DFT results

the gas-phase dissociation Ta(iPr)F4⁻ → Ta(iPr)F3 + F⁻ was studied in ωB97M-V//ωB97X-D3(BJ) (remark: not checked against measurements), where its E_diss at 0 K equals 3.69 eV.
the gas-phase dissociation Si(NMe2)(OMe)3⁺ → Si(NMe2)(OMe)2 + OCH3⁺ (rearranged) was studied in ωB97M-V//ωB97X-D3(BJ) (remark: not checked against measurements), where its E_diss at 0 K equals 4.77 eV.
MoH2F⁺(g) dissociating from its rearranged geometry to MoHF⁺(g) and H(g) was studied in ωB97M-V//ωB97X-D3(BJ) (remark: not checked against measurements), where its E_diss at 0 K equals 2.90 eV.
Within ωB97M-V//ωB97X-D3(BJ), the dissociation of gaseous Pt(CO)2(PH3)⁻ into Pt(CO)2⁻ and PH3 (remark: not checked against measurements) is found to have an E_diss at 0 K of 0.69 eV.